Computed values

DD-RSH-CAM run on triclinic ordered Hf0.875Zr0.125O2 (P1), point defect Nb_Hf, site 1a: 0.02 0.02 0.5 finished: transition level above valence band (+1/0) = 4.10 eV, transition level below conduction band (+1/0) = 2.85 eV, transition level above valence band (0/-1) = 4.72 eV, transition level below conduction band (0/-1) = 2.23 eV